DFT results

r2SCAN gives trigonal CdF<sub>6</sub>Sn (P312, No. 149) (on the lattice of MgSnF6) a mean distance to the nearest neighbour of 1.977 Å and a mean distance from the Cd site to its 6 nearest neighbours of 2.162 Å.
r2SCAN gives AlB2-type HfB2 (P6/mmm) (+2% uniaxial strain along [1-100], other dimensions held) a mean distance to the nearest neighbour of 2.051 Å, a shortest distance from Hf to its first shell of neighbours of 2.519 Å and a longest distance from Hf to its first shell of neighbours of 2.536 Å.